Simulation summary

r2SCAN+rVV10 predicts that K4Pu3HfTe8 in R-3m has a saturation magnetization of 0.33 T and an electron spin polarisation at ε_F of 100 %. r2SCAN gives orthorhombic BaAu2Ga5 in Immm, No. 71 a main component V_zz of the EFG tensor at Ba of 6.88 ×10²¹ V/m², a η_Q(Ba) of 0.28, an abs(C_Q) for Ba of 39.3 MHz and a highest Ba NQR frequency of 19.9 MHz.